Calculations on Pd8PtAl2 (space group C2/m) with r2SCAN meta-GGA yield a density of electronic states at εF of 0.77 per eV per atom.
Calculations on the Ba-Pd-In-Bi compound Ba2Pd6InBi (space group C2/m) with r2SCAN meta-GGA yield a density of electronic states at εF of 0.48 per eV per atom.